Computed values

Sc2GeS (R-3m), Cl substituting for S, 1 in 7 / DFT (r2SCAN) / substitutional energy 0.81 eV
manganese aluminium boride MAB phase, Mn-site W, 1 in 10 / MACE-MPA-0 (machine-learned potential) / substitutional energy 0.94 eV